{"formula": "Se3SnSr", "sg": "Pnma", "case": "at 600 K", "xc": "r2SCAN+rVV10", "median group velocity of heat-carrying phonons along the direction of lowest thermal conductivity [km s⁻¹]": 1.6, "median lifetime of the phonons responsible for heat conduction along the hardest heat-flow direction [ps]": 5.2}
{"formula": "S2SeZr", "sg": "P2_1/m", "case": "at 600 K", "xc": "r2SCAN+rVV10", "median group velocity of heat-carrying phonons along the direction of lowest thermal conductivity [km s⁻¹]": 1.4, "median lifetime of the phonons responsible for heat conduction along the hardest heat-flow direction [ps]": 36}
{"formula": "Ag2CuO4Pt", "sg": "P2/m", "case": "at 300 K", "xc": "r2SCAN", "median group velocity of heat-carrying phonons along the direction of lowest thermal conductivity [km s⁻¹]": 1.3, "median lifetime of the phonons responsible for heat conduction along the hardest heat-flow direction [ps]": 2.4}
{"formula": "PbCrO(BO3)", "sg": "Pnma", "case": "at 600 K", "xc": "r2SCAN+U", "median vg (heat carriers, highest-κ direction) [km s⁻¹]": 2.1, "median relaxation time τ of the heat carriers in the direction of maximum thermal conductivity [ps]": 15}
{"formula": "BaB2S4", "sg": "Cc", "case": "at 600 K", "xc": "r2SCAN", "median vg (heat carriers, highest-κ direction) [km s⁻¹]": 2.0, "median relaxation time τ of the heat carriers in the direction of maximum thermal conductivity [ps]": 1.3}
{"formula": "AlKS4Si", "sg": "I-4", "case": "at 300 K", "xc": "r2SCAN+rVV10", "median vg (heat carriers, highest-κ direction) [km s⁻¹]": 1.8, "median relaxation time τ of the heat carriers in the direction of maximum thermal conductivity [ps]": 1.4}
{"formula": "AsNaS2", "sg": "P2_1/c", "case": "at 300 K", "xc": "r2SCAN", "median vg (heat carriers, highest-κ direction) [km s⁻¹]": 1.7, "median relaxation time τ of the heat carriers in the direction of maximum thermal conductivity [ps]": 6.2}
{"formula": "KCuS", "sg": "Pnma", "case": "at 300 K", "xc": "r2SCAN+rVV10", "median vg (heat carriers, highest-κ direction) [km s⁻¹]": 1.7, "median relaxation time τ of the heat carriers in the direction of maximum thermal conductivity [ps]": 5.5}
{"formula": "CuMgP2Y", "sg": "P3m1", "case": "at 300 K", "xc": "r2SCAN", "median vg (heat carriers, highest-κ direction) [km s⁻¹]": 2.2, "median relaxation time τ of the heat carriers in the direction of maximum thermal conductivity [ps]": 4.8}
{"formula": "K2ThF6", "sg": "P-62m", "case": "at 300 K", "xc": "r2SCAN", "median group velocity of heat-carrying phonons along the direction of lowest thermal conductivity [km s⁻¹]": 1.6, "median lifetime of the phonons responsible for heat conduction along the hardest heat-flow direction [ps]": 5.9}
{"formula": "BaCrO7P2", "sg": "P-1", "case": "at 300 K", "xc": "r2SCAN+U", "median vg (heat carriers, highest-κ direction) [km s⁻¹]": 2.0, "median relaxation time τ of the heat carriers in the direction of maximum thermal conductivity [ps]": 3.2}
{"formula": "As3Ge3K", "sg": "Pnma", "case": "at 600 K", "xc": "r2SCAN+rVV10", "median vg (heat carriers, highest-κ direction) [km s⁻¹]": 1.7, "median relaxation time τ of the heat carriers in the direction of maximum thermal conductivity [ps]": 4.8}
{"formula": "CuZn2F8", "sg": "C2/m", "case": "at 300 K", "xc": "r2SCAN", "median group velocity of heat-carrying phonons along the direction of lowest thermal conductivity [km s⁻¹]": 1.5, "median lifetime of the phonons responsible for heat conduction along the hardest heat-flow direction [ps]": 3.0}
{"formula": "Hg2O4W", "sg": "C2/c", "case": "at 600 K", "xc": "r2SCAN+rVV10", "median group velocity of heat-carrying phonons along the direction of lowest thermal conductivity [km s⁻¹]": 0.88, "median lifetime of the phonons responsible for heat conduction along the hardest heat-flow direction [ps]": 6.1}
{"formula": "AlCl3", "sg": "C2/m", "case": "at 600 K", "xc": "r2SCAN+rVV10", "median group velocity of heat-carrying phonons along the direction of lowest thermal conductivity [km s⁻¹]": 1.7, "median lifetime of the phonons responsible for heat conduction along the hardest heat-flow direction [ps]": 6.7}
{"formula": "BaO6SnTe", "sg": "P312", "case": "at 300 K", "xc": "r2SCAN", "median vg (heat carriers, highest-κ direction) [km s⁻¹]": 2.0, "median relaxation time τ of the heat carriers in the direction of maximum thermal conductivity [ps]": 13}